Calculated properties

We ran r²SCAN with HSE06 band edges on the Mo_Ta defect in monoclinic RbTaO3 (site multiplicity 4, Wyckoff letter i, coordinates 0.26, 0, 0.7) and found that its 0–0 transition energy for hole capture starting from charge state 0 is 3.20 eV, its lattice relaxation energy for hole capture by the 0 charge state is 1.02 eV, its mean phonon energy ħω for hole capture at q = 0 is 87 meV, its lower-bound Huang-Rhys factor for capture of a hole by the defect with charge 0 is 11.6, its ΔEb (classical, nonradiative hole capture, q = 0) is 1.18 eV and its luminescence band maximum for radiative capture of a hole by the defect with charge 0 is 2.19 eV.